With GGA-PBEsol, we obtain for Al substituting for Cu (site 1 of 2) in kesterite Cu2ZnSnSe4 [I-4] (1 in 8) (remark: doubtful) a substitution energy of -0.20 eV.